{"formula": "Bi1 Pd5 Se2", "sg": "I4/mmm, tetragonal", "xc": "rVV10", "density of states within about 0.2 eV of the Fermi level [states/eV per atom]": 0.566, "shear modulus (Hill average) [GPa]": 14.99, "Young's modulus (Hill average) [GPa]": 40.64, "elastic constant C11 [GPa]": 80.82, "elastic constant C12 [GPa]": 26.51, "elastic constant C13 [GPa]": 40.83}
{"formula": "Co6 Ni1 Ti1", "sg": "Fm-3m, cubic", "xc": "RPA@PBEsol", "remark": "doubtful: it includes the strain energy of another functional's geometry", "formation energy [eV/atom]": -0.1}
{"formula": "ordered ZnSe0.25Te0.75", "sg": "P-43m, cubic", "xc": "SOGGA", "calculated widest gap near the Fermi level [eV]": 0.968, "calculated gap between filled and empty levels [eV]": 0.968}
{"formula": "Ag5 Au1", "sg": "P4/mmm, tetragonal", "xc": "HSE06", "calculated band gap [eV]": 0.0}
{"formula": "ordered Mg0.5Cd0.5O", "sg": "Pmmn, orthorhombic", "xc": "r2SCANh", "calculated widest gap near the Fermi level [eV]": 2.494, "calculated gap between filled and empty levels [eV]": 2.494}
{"formula": "Pd1 Si2 Ti2", "sg": "P4/mbm, tetragonal", "case": "neutral vacant palladium site, cell size N_atoms = 30", "xc": "SCAN", "density of states within about 0.4 eV of the Fermi level [states/eV per atom]": 0.598}
{"formula": "V3Mo3Si2", "sg": "R32", "case": "(10-10) surface, 7.8 Å film", "xc": "PBEsol", "work function [eV]": 4.2}
{"formula": "N1 V1", "sg": "I41md, tetragonal", "xc": "r2SCAN+rVV10", "formation energy [eV/atom]": -1.4, "measured": "N1 V1 (Fm-3m): formation enthalpy = -52 kcal/mol (298 K)"}
{"formula": "Co5 Ga4 Mn1(110) surface", "sg": "P4/mmm, tetragonal", "case": "film thickness 6.0 Å", "xc": "PBEsol", "work function [eV]": 4.9}
{"formula": "TiPo", "sg": "P63/mmc", "case": "(10-10) surface, 12.9 Å film", "xc": "HSE06", "density of states within about 0.2 eV of the Fermi level [states/eV per atom]": 0.323}
{"formula": "Ag12 Sb3 Sn1", "sg": "Fmm2, orthorhombic", "xc": "r2SCAN", "volume [Å³/atom]": 19}
{"formula": "Al1 In6 P6 Sb1", "sg": "R3m, rhombohedral", "case": "neutral vacant indium site (site 3 of 6), cell size N_atoms = 42", "xc": "HSE06", "remark": "doubtful", "net spin moment of the cell [μB]": 0.500, "largest spin moment on one atom [μB]": 0.070}
{"formula": "Cr1 Nb3(110) surface", "sg": "Fm-3m, cubic", "case": "film thickness 11.2 Å", "xc": "r2SCAN+SOC", "work function [eV]": 4.5}
{"formula": "Ti5Ta5Si6", "sg": "Amm2", "xc": "r2SCAN", "density of states within about 0.4 eV of the Fermi level [states/eV per atom]": 0.663}
{"formula": "Nb1 Pt7", "sg": "C2/m, monoclinic", "case": "neutral antisite niobium on the platinum sublattice (next to 2 Nb and 10 Pt), 32-atom simulation cell, Pt-rich chemical potentials", "xc": "HSE06", "remark": "doubtful: it includes the strain energy of another functional's geometry", "formation energy [eV]": 2.2}
{"formula": "At1 Co1 O6 Pb1", "sg": "P312, trigonal", "xc": "r2SCAN", "hole mass (harmonic mean over directions) [m_e]": 2.001}
{"formula": "V2AlC", "sg": "R3m", "case": "(11-20) surface, 5.8 Å film", "xc": "r2SCAN+D3(BJ)-ATM", "surface energy [J/m2]": 3.2}
{"formula": "ordered InAs0.75Sb0.25", "sg": "I-42m, tetragonal", "case": "neutral vacant antimony site, cell size N_atoms = 32", "xc": "HSE06", "calculated widest gap near the Fermi level [eV]": 0.529, "calculated gap between filled and empty levels [eV]": 0.000}
{"formula": "Bi1 Ir1 O8 Sc2", "sg": "Cmmm, orthorhombic", "case": "neutral antisite bismuth on the scandium sublattice, cell size N_atoms = 24", "xc": "BEEF-vdW", "remark": "not the ground state; doubtful: the moment doesn't fit the electron count, so bands are partly filled on this k-mesh", "net spin moment of the cell [μB]": 1.675, "largest spin moment on one atom [μB]": 0.843}
{"formula": "Pt5Cu7", "sg": "C2/m", "case": "(010) surface, 12.1 Å film", "xc": "r2SCAN+SOC", "remark": "doubtful: it includes the strain energy of another functional's geometry", "surface energy [J/m2]": 1.8}
{"formula": "Pb3 Th5", "sg": "P63/mcm, hexagonal", "case": "gallium substitutional on lead, 1 out of 12", "xc": "HSE06", "substitution energy [eV]": 0.1}
{"formula": "Ag2 Pd2 Zn1", "sg": "I4/mmm, tetragonal", "xc": "PET-OMAD-S (machine-learned potential)", "volume [Å³/atom]": 15}
{"formula": "In2 Pd8 Zn1", "sg": "C2/m, monoclinic", "xc": "HSE06", "remark": "doubtful: it includes the strain energy of another functional's geometry", "formation energy [eV/atom]": -0.6}
{"formula": "Al1 Ta1 Ti1(10-10) surface", "sg": "P63/mmc, hexagonal", "case": "film thickness 3.9 Å", "xc": "r2SCAN", "surface energy [J/m2]": 2.5}
{"formula": "Ba2InGa3", "sg": "Fmmm", "case": "neutral Ga vacancy (site 2 of 2), 24-atom cell, from the pure elements", "xc": "PET-OMat-S (machine-learned potential)", "formation energy [eV]": 1.3}
{"formula": "S1 Se5 Sn2 Ta1", "sg": "P3m1, trigonal", "case": "gallium substitutional on tin (next to 6 Se), 1 out of 8", "xc": "r2SCAN+D3(BJ)", "lattice constant a [Å]": 3.667, "lattice constant c [Å]": 18.45, "mean distance from the doped site to its 6 nearest neighbours [Å]": 2.590, "change in volume per atom [%]": -1.610}
{"formula": "Co1 O6 Pt1 Sr2", "case": "(100) film, slab thickness of about 8 Å", "xc": "r2SCAN", "net magnetic moment [μB/atom]": 0.4}
{"formula": "S2 Te3 Y6 Zn1", "sg": "C2/m, monoclinic", "case": "neutral tellurium self-interstitial, cell size N_atoms = 36", "xc": "r2SCAN", "remark": "doubtful: a label or description may not fit the structure that was computed", "largest shift of a host atom [Å]": 3.995}
{"formula": "As1 Cd1 Ga1 S1(11-20) surface", "sg": "R3m, rhombohedral", "case": "film thickness 8.1 Å", "xc": "r2SCAN", "electron affinity [eV]": 3.8}
{"formula": "Au1 Ni1 V2", "sg": "P4/mmm, tetragonal", "case": "neutral antisite vanadium on the gold sublattice, cell size N_atoms = 32", "xc": "r2SCAN", "density of states within about 0.4 eV of the Fermi level [states/eV per atom]": 1.034}
{"formula": "Au3 Hf2", "case": "(110) film, thickness ≈ 7 Å, Hg substituted for the outermost Au", "xc": "HSE06", "density of states within about 0.2 eV of the Fermi level [states/eV per atom]": 0.840}
{"formula": "δ-MoC", "xc": "LAK", "volume [Å³/atom]": 11}